Calculated properties

formula  space group  system  theory  result
Be2CdZn2S5  R3m  at 8 GPa  r²SCAN  a-axis length 3.595 angstrom; unit-cell edge length c 45.49 angstrom; density 4.125 g/cm3; nearest-neighbor distance averaged over all atoms 2.159 angstrom; smallest first-neighbour distance of beryllium 2.026 angstrom; maximum first-shell Be–neighbour separation r_max 2.160 angstrom
Zn2AlNO2  Cmc21  -  sX-LDA  calculated min. direct gap 3.119 eV
Ag2HgS2Se2Sn  Fmm2  -  r²SCAN  lowest zone-center optical phonon frequency (negative if imaginary) 16.14 cm⁻¹; Tr(κL)/3 at room temperature 0.446 W/m·K; isotropic average of the lattice thermal conductivity tensor at room temperature in the absence of isotopic disorder 0.447 W/m·K
Ti2WAu  Ama2  -  GGA-PBEsol  Voigt–Reuss–Hill shear modulus 86.19 GPa; polycrystalline Young's modulus (Hill) 225.4 GPa; ν (Hill average) 0.308; polycrystalline longitudinal sound velocity 4.984 km/s; polycrystalline transverse sound velocity 2.627 km/s; θD^el 348.2 K